First-principles data

[r2SCAN+rVV10] methylated amorphous SiO2 with 2.8 Si-CH3/nm² and 1.4 OH/nm² (model of SiOCH), inhibitor layer of hexafluoroacetylacetone (enol) (bound by Hhfac + OH* → C5HO2F6* + H2O), A = 1.45 nm² per cell (remark: this method missed its lab check on layers' densities and losses; another form might fill its gaps; one patch of a glass that a learned potential made; the slab may have a lower form; this layer may not form): saturation coverage (until sites run out or further molecules gain over 0.6 eV less than the first) = 0.7 molecules per nm²
[HSE06-D3(BJ)//r2SCAN+rVV10] bare amorphous Al2O3, inhibitor layer of (dimethylamino)trimethylsilane (bound by SiMe3(NMe2) → SiC4H12N* + CH3*), 1.11 nm² cell (remark: r2SCAN+rVV10 missed its lab check on layers' densities and losses; one more molecule would fit; one patch of a glass that a learned potential made): saturation coverage (until sites run out or further molecules gain over 0.9 eV less than the first) = 0.9 molecules per nm²